DFT results

| crystal | system | functional | remark | result |
|---|---|---|---|---|
| anatase-phase TiO2 with 1 Ti replaced by Lu and 1 O replaced by F in a cell of 16 formula units | lowest-energy configuration found, zero stress, space group Pm, axes of the ideal anatase cell with a ≤ b | r2SCAN+rVV10 | not checked against measurements; functionals disagree on whether it's polar; includes local shifts around the defects | average a-axis polar displacement of titanium atoms 0.000 Å; mean Ti polar displacement along the b axis 0.003 Å; average c-axis polar displacement of titanium atoms 0.017 Å |
| anatase TiO2 with 1 In for Ti and 1 V for Ti in 16 formula units | lowest arrangement found, stress-free, space group P1, the ideal anatase cell's axes a ≤ b | LDA | not checked against measurements; includes local shifts around the defects | average a-axis polar displacement of titanium atoms 0.005 Å; mean Ti polar displacement along the b axis 0.006 Å; average c-axis polar displacement of titanium atoms 0.019 Å |
| TiO2 (anatase, 16 f.u.) with Ti partially replaced by 1 Sc and 1 Sb | lowest-energy configuration found, zero stress, space group Pm, axes of the ideal anatase cell with a ≤ b | LDA | not checked against measurements; includes local shifts around the defects | average a-axis polar displacement of titanium atoms 0.000 Å; mean Ti polar displacement along the b axis 0.004 Å; average c-axis polar displacement of titanium atoms 0.004 Å; ionic contribution to the polarization based on formal charges 1.0 μC/cm2 |
| perovskite BaTiO3 with 1 K for Ba and 1 Nb for Ti in 8 formula units | one quasi-random cell, stress-free, space group Cm, pseudocubic axes a ≤ b ≤ c | PBEsol | not checked against measurements; includes local shifts around the defects | average a-axis polar displacement of titanium atoms 0.103 Å; mean Ti polar displacement along the b axis 0.103 Å; average c-axis polar displacement of titanium atoms 0.104 Å |
| BaTiO3-based perovskite alloy with 2 Nd on the Ba sublattice and 2 Al on the Ti sublattice per 8 formula units | stress-free SQS, one configuration, sp. gr. Cm, pseudocubic c ≥ b ≥ a | PBEsol | not checked against measurements; includes local shifts around the defects | average a-axis polar displacement of titanium atoms 0.019 Å; mean Ti polar displacement along the b axis 0.050 Å; average c-axis polar displacement of titanium atoms 0.050 Å |
| perovskite BaTiO3/BaSnO3 (110) superlattice | 2 and 2 cation planes in turn, stress-free, space group Pma2, pseudocubic axes a ≤ b | r2SCAN+rVV10 | not checked against measurements | average a-axis polar displacement of titanium atoms 0.000 Å; mean Ti polar displacement along the b axis 0.000 Å; average c-axis polar displacement of titanium atoms 0.166 Å |
| 16-formula-unit anatase TiO2 cell containing 1 substitutional Zn_Ti and 2 interstitial H_i | most stable arrangement identified, P1 cell fully relaxed at 0 GPa, ideal anatase axis convention with a ≤ b | LDA | not checked against measurements; includes local shifts around the defects | average a-axis polar displacement of titanium atoms 0.013 Å; mean Ti polar displacement along the b axis 0.004 Å; average c-axis polar displacement of titanium atoms 0.002 Å; ionic contribution to the polarization based on formal charges 1.5 μC/cm2 |
| perovskite BaTiO3 with 1 Sc substituting for Ti and 1 H interstitial per 8 formula units | stress-free P1 cell, most stable ordering found, pseudocubic frame with a ≤ b ≤ c | PBEsol | not checked against measurements; includes local shifts around the defects | average a-axis polar displacement of titanium atoms 0.006 Å; mean Ti polar displacement along the b axis 0.038 Å; average c-axis polar displacement of titanium atoms 0.142 Å |